Calculated properties

second intermediate in the aqueous cleavage of the Si-O bond of Si(NH2)2(OH)-OSiH3 (a cluster model of silicon oxynitride) by HF with H3PO4, 3 further explicit waters, etchant at 1 mol/L, its parts already together, associative path; at this point: adduct; B3LYP-D4/C-PCM; Si-O distance (bond to the leaving group) 1.636 Å; Si-F distance (new bond) 1.640 Å; angle between the new bond and the bond to the leaving group 117 degrees
Ge (germanium), (N_{Ge} + Si_{Ge}) complex, at the measured lattice, charge 0, spin 1/2, about Cs symmetry, nucleus: Ge with 4 Ge at 2.45 Å, 6.17 Å from the atom with the most spin, mean of 2 alike; HSE06 hybrid DFT (remark: the isotropic part lacks core polarization); principal ⁷³Ge hyperfine value (smallest in size) -6.70 MHz; principal ⁷³Ge hyperfine value (middle in size) -6.95 MHz; principal ⁷³Ge hyperfine value (largest in size) -10.1 MHz